Ti segregated to the coincidence interface between Cu(111) and Ru(0001), solute coverage 1 atom per 0.72 nm², 13:12 coincidence cell, 16.1° rotation, Ru strained -2.7% and -2.7%; RPBE (remark: the same calculation in r2SCAN missed its lab check; an idealized interface, with no sites tried inside the Ru; the conductor would break within itself first); Rice-Wang change in work of separation per solute atom, solute on the Cu fracture surface (negative if embrittling) 0.77 eV
B in fcc Cu at the Σ = 11 symmetric tilt boundary, GB plane (113), rotation axis [1-10], one solute per 0.85 nm² of boundary area; r²SCAN (remark: only its sign was checked against measurements); Rice-Wang ΔW_sep per solute, most favorable free-surface site on either side of the fracture (< 0 embrittling) 0.31 eV; solute-induced change in work of separation, with the solute at its most stable site on either fracture surface 0.06 J m⁻²
In at the coincidence interface of Cu(111) with β-Si3N4(0001), one solute atom per 0.50 nm², matched at 9:1 surface cells, rotated by 0°, Si3N4 strained by -0.3% and -0.3%; r²SCAN (remark: this method missed its lab check; an idealized interface, with no sites tried inside the Si3N4; the conductor would break within itself first; the fracture surfaces are metastable); Rice-Wang change in work of separation per solute atom, solute on the Cu fracture surface (negative if embrittling) -0.98 eV; segregation-induced change in ideal work of fracture per unit area, solute ending up on the Cu fracture surface -0.32 J m⁻²
Mo impurity at the (20-21) symmetric tilt boundary with [1-210] tilt axis in hexagonal close-packed Ru, one solute per 0.72 nm² of boundary area; RPBE (remark: only its sign in r2SCAN was checked against measurements); Rice-Wang ΔW_sep per solute, most favorable free-surface site on either side of the fracture (< 0 embrittling) -0.18 eV
C at the Σ9 (114)[1-10] symmetric tilt grain boundary in bcc Mo, one solute atom per 0.84 nm²; r²SCAN (remark: only its sign was checked against measurements); effect of solute on work of separation, per solute atom, Rice-Wang (positive = cohesion-enhancing, negative = embrittling), without solute rearrangement to other surface sites 0.49 eV; change in ideal work of separation per area, solute remaining where cleavage leaves it 0.09 J m⁻²
Cl substituting for Si at the coincidence interface of Pnma NiSi(010) with two sheets of graphene, one solute atom per 1.13 nm², matched at 4:21 surface cells, rotated by 12.6°, graphene strained by 2.4% and 1%; r2SCAN+rVV10 (remark: the same calculation in r2SCAN missed its lab check; an idealized interface, with no sites tried inside the graphene); Rice-Wang embrittlement energy per solute atom, signed negative for embrittlers and positive for cohesion enhancers, solute ending up on the NiSi fracture surface -0.61 eV; change in interfacial work of separation ΔW_sep per area, solute on the NiSi side after fracture -0.09 J m⁻²
N at the coincidence interface of Cu(111) with N-terminated WC-type TaN(0001), 1 solute per 0.66 nm², 4:3 surface unit cell match, twist angle 30°, TaN strain -0.6% and -0.6%; GGA-PBEsol (remark: the same calculation in r2SCAN missed its lab check; an idealized interface, with no sites tried inside the TaN; the fracture surfaces are metastable); Rice-Wang embrittlement energy per solute atom, signed negative for embrittlers and positive for cohesion enhancers, solute ending up on the TaN fracture surface -0.71 eV
W substituting for Al at the Σ3 (111)[1-10] symmetric tilt grain boundary in CsCl-type RuAl, one solute atom per 0.62 nm²; GGA-PBEsol (remark: not checked against measurements; the fracture surfaces are metastable); Rice-Wang ΔW_sep per solute, most favorable free-surface site on either side of the fracture (< 0 embrittling) -0.86 eV
interstitial N segregated to the RhAl(110)/α-quartz SiO2(0001) interface with O termination of the SiO2, 1 solute per 1.25 nm², 10:6 surface unit cell match, twist angle 0°, SiO2 strain 0.9% and -1.1%; GGA-PBEsol (remark: the same calculation in r2SCAN missed its lab check; an idealized interface, with no sites tried inside the SiO2; the partner has distorted; the conductor would break within itself first; the fracture surfaces are metastable; the bare oxygen-rich face may have a lower form); Rice-Wang embrittlement energy per solute atom, signed negative for embrittlers and positive for cohesion enhancers, solute ending up on the RhAl fracture surface 0.03 eV
interstitial O at the coincidence interface of tetragonal WSi2(110) with N-terminated TiN(111), 1 solute per 0.71 nm², 4:9 surface unit cell match, twist angle 0.2°, TiN strain 1.2% and 0.4%; r²SCAN (remark: this method missed its lab check; an idealized interface, with no sites tried inside the TiN); Rice-Wang embrittlement energy per solute atom, signed negative for embrittlers and positive for cohesion enhancers, solute ending up on the TiN fracture surface 2.09 eV; change in interfacial work of separation ΔW_sep per area, solute on the TiN side after fracture 0.47 J m⁻²
Al substituting for Si at the (110) twin boundary in MnP-type NiSi, one solute atom per 0.68 nm²; r²SCAN (remark: not checked against measurements; the fracture surfaces are metastable); effect of solute on work of separation, per solute atom, Rice-Wang (positive = cohesion-enhancing, negative = embrittling), without solute rearrangement to other surface sites 0.42 eV; change in ideal work of separation per area, solute remaining where cleavage leaves it 0.10 J m⁻²; surface binding energy of the solute with respect to a substitutional site in bulk NiSi, solute left in place on cleavage, negative for binding 0.09 eV
S substituting for Si at the metastable form of the coincidence interface of C54 TiSi2(001) with N-terminated wurtzite AlN(000-1), one solute atom per 0.79 nm², matched at 4:9 surface cells, rotated by 0.1°, AlN strained by 2.5% and 1.9%, with a the shortest axis and c the longest; GGA-PBEsol (remark: the same calculation in r2SCAN missed its lab check; an idealized interface, with no sites tried inside the AlN; the clean interface may be only metastable; the conductor would break within itself first); Rice-Wang embrittlement energy per solute atom, signed negative for embrittlers and positive for cohesion enhancers, solute ending up on the TiSi2 fracture surface -1.57 eV
Si in place of Al at the RuAl(110) / TaN(0001) (WC-type, Ta-terminated) coincidence interface, 1 solute per 1.51 nm², 6:10 surface unit cell match, twist angle 24.7°, TaN strain 1.6% and -0.5%; GGA-PBEsol (remark: the same calculation in r2SCAN missed its lab check; an idealized interface, with no sites tried inside the TaN; the conductor would break within itself first); Rice-Wang embrittlement energy per solute atom, signed negative for embrittlers and positive for cohesion enhancers, solute ending up on the RuAl fracture surface 0.14 eV
Cl in place of Al at the Σ = 5 (310) symmetric tilt grain boundary (tilt axis [001]) in θ-CuAl2, one solute per 0.91 nm² of boundary area; RPBE (remark: not checked against measurements); Rice-Wang ΔW_sep per solute, most favorable free-surface site on either side of the fracture (< 0 embrittling) -2.02 eV
Mn at the coincidence-site interface formed by Cu(111) and wurtzite-type AlN(000-1) with N termination, 1 solute per 0.72 nm², 13:9 surface unit cell match, twist angle 13.9°, AlN strain -2.2% and -2.2%; GGA-PBEsol (remark: the same calculation in r2SCAN missed its lab check; an idealized interface, with no sites tried inside the AlN; the fracture surfaces are metastable; the conductor would break within itself first); Rice-Wang change in work of separation per solute atom, solute on the Cu fracture surface (negative if embrittling) 0.64 eV
titanium atom replacing nickel at the Σ3 [1-10](112) symmetric tilt grain boundary in NiAl of CsCl type, one solute per 0.80 nm² of boundary area; GGA-PBEsol (remark: not checked against measurements); Rice-Wang ΔW_sep per solute, most favorable free-surface site on either side of the fracture (< 0 embrittling) -0.46 eV
S substituting for Al at the coincidence interface of Al3Sc(111) with two sheets of graphene, one solute atom per 0.87 nm², matched at 3:16 surface cells, rotated by 30°, graphene strained by 1.8% and 1.8%; r2SCAN+rVV10 (remark: the same calculation in r2SCAN missed its lab check; an idealized interface, with no sites tried inside the graphene); Rice-Wang embrittlement energy per solute atom, signed negative for embrittlers and positive for cohesion enhancers, solute ending up on the Al3Sc fracture surface 0.02 eV; change in interfacial work of separation ΔW_sep per area, solute on the Al3Sc side after fracture 0.00 J m⁻²
S at the Cu/TiN coincidence phase boundary with (111) planes facing each other and Ti-terminated TiN, 1 solute per 0.66 nm², 4:3 surface unit cell match, twist angle 30°, TiN strain -2.4% and -2.4%; r²SCAN (remark: this method missed its lab check; an idealized interface, with no sites tried inside the TiN; the conductor would break within itself first); Rice-Wang embrittlement energy per solute atom, signed negative for embrittlers and positive for cohesion enhancers, solute ending up on the TiN fracture surface -3.16 eV; change in interfacial work of separation ΔW_sep per area, solute on the TiN side after fracture -0.76 J m⁻²
interstitial H at the coincidence interface of Si-terminated CoSi2(111) with two sheets of graphene, one solute atom per 1.10 nm², matched at 3:7 surface cells, rotated by 10.9°, graphene strained by 0.1% and 0.1%; rev-vdW-DF2 (remark: the same calculation in r2SCAN missed its lab check; an idealized interface, with no sites tried inside the graphene); W_sep(with solute) − W_sep(clean) per solute atom (Rice-Wang, solute on the graphene fracture surface) 1.86 eV
Ti at the coincidence interface of Ru(0001) with β-Si3N4(0001), one solute atom per 1.58 nm², matched at 25:3 surface cells, rotated by 30°, Si3N4 strained by 2.6% and 2.6%; r²SCAN (remark: this method missed its lab check; an idealized interface, with no sites tried inside the Si3N4; includes a transfer of charge that parted faces wouldn't have); Rice-Wang embrittlement energy per solute atom, signed negative for embrittlers and positive for cohesion enhancers, solute ending up on the Si3N4 fracture surface 1.10 eV; change in interfacial work of separation ΔW_sep per area, solute on the Si3N4 side after fracture 0.11 J m⁻²
C at the Σ3 (111)[1-10] symmetric tilt grain boundary in fcc Rh, one solute atom per 0.75 nm²; RPBE (remark: only its sign in r2SCAN was checked against measurements); Rice-Wang ΔW_sep per solute, most favorable free-surface site on either side of the fracture (< 0 embrittling) -0.63 eV
substitutional Ni on Ti sites at the (011) twin boundary of C54-TiSi2, solute coverage of one atom per 1.13 nm², a < b < c setting; RPBE (remark: not checked against measurements); Rice-Wang ΔW_sep per solute, most favorable free-surface site on either side of the fracture (< 0 embrittling) -1.48 eV
Cu at the coincidence interface of Ru(0001) with two sheets of graphene, one solute atom per 0.82 nm², matched at 13:16 surface cells, rotated by 13.9°, graphene strained by -1% and -1%; r2SCAN+rVV10 (remark: the same calculation in r2SCAN missed its lab check; an idealized interface, with no sites tried inside the graphene); Rice-Wang change in work of separation per solute atom, solute on the Ru fracture surface (negative if embrittling) -0.01 eV; segregation-induced change in ideal work of fracture per unit area, solute ending up on the Ru fracture surface 0.00 J m⁻²
chlorine atom replacing rhodium at the Σ3 [1-10](112) symmetric tilt grain boundary in RhAl of CsCl type, one solute per 0.87 nm² of boundary area; RPBE (remark: not checked against measurements); Rice-Wang ΔW_sep per solute, most favorable free-surface site on either side of the fracture (< 0 embrittling) -4.40 eV
C at the Σ3 (111)[1-10] symmetric tilt grain boundary in fcc Ir, one solute atom per 0.77 nm²; RPBE (remark: only its sign in r2SCAN was checked against measurements); effect of solute on work of separation, per solute atom, Rice-Wang (positive = cohesion-enhancing, negative = embrittling), without solute rearrangement to other surface sites -0.60 eV
Cl substituting for Al at the coincidence interface of RuAl(110) with Si-terminated 3C-SiC(111), 1 solute per 1.64 nm², 13:20 surface unit cell match, twist angle 16.1°, SiC strain 0.8% and -1.3%; r²SCAN (remark: this method missed its lab check; an idealized interface, with no sites tried inside the SiC; the host has moments that may be an artifact); Rice-Wang embrittlement energy per solute atom, signed negative for embrittlers and positive for cohesion enhancers, solute ending up on the RuAl fracture surface -1.27 eV; change in interfacial work of separation ΔW_sep per area, solute on the RuAl side after fracture -0.12 J m⁻²
Cu substituting for W at the (112)[1-10] symmetric tilt grain boundary in C11b WSi2, one solute atom per 0.82 nm²; RPBE (remark: not checked against measurements); Rice-Wang ΔW_sep per solute, most favorable free-surface site on either side of the fracture (< 0 embrittling) -1.93 eV
substitutional S on Mo sites at the (112)[1-10] symmetric tilt grain boundary of C11b-MoSi2, one solute per 0.82 nm² of boundary area; GGA-PBEsol (remark: not checked against measurements); Rice-Wang ΔW_sep per solute, most favorable free-surface site on either side of the fracture (< 0 embrittling) -2.92 eV
H at the coincidence interface of Ru(0001) with N-terminated WC-type TaN(0001), one solute atom per 1.01 nm², matched at 16:13 surface cells, rotated by 13.9°, TaN strained by 2.2% and 2.2%; GGA-PBEsol (remark: the same calculation in r2SCAN missed its lab check; an idealized interface, with no sites tried inside the TaN; the fracture surfaces are metastable); Rice-Wang embrittlement energy per solute atom, signed negative for embrittlers and positive for cohesion enhancers, solute ending up on the TaN fracture surface -1.36 eV
Co at the Ru(0001)/TiN(001) coincidence interface, 1 solute per 1.01 nm², 16:11 surface unit cell match, twist angle 4.3°, TiN strain 3.1% and -0.2%; RPBE (remark: the same calculation in r2SCAN missed its lab check; an idealized interface, with no sites tried inside the TiN); Rice-Wang change in work of separation per solute atom, solute on the Ru fracture surface (negative if embrittling) 0.61 eV
C at the bcc W Σ5 (310)[001] symmetric tilt GB, one solute per 0.79 nm² of boundary area; r²SCAN (remark: only its sign was checked against measurements); Rice-Wang ΔW_sep per solute, most favorable free-surface site on either side of the fracture (< 0 embrittling) -0.53 eV; solute-induced change in work of separation, with the solute at its most stable site on either fracture surface -0.11 J m⁻²
interstitial O segregated to the B20 CoSi(001)/TiN(111) interface with N termination of the TiN, 1 solute per 1.15 nm², 6:15 surface unit cell match, twist angle 0°, TiN strain 1.5% and -2.4%; RPBE (remark: the same calculation in r2SCAN missed its lab check; an idealized interface, with no sites tried inside the TiN; the host has moments that may be an artifact; the interface was relaxed in a higher electronic state); Rice-Wang embrittlement energy per solute atom, signed negative for embrittlers and positive for cohesion enhancers, solute ending up on the CoSi fracture surface -0.90 eV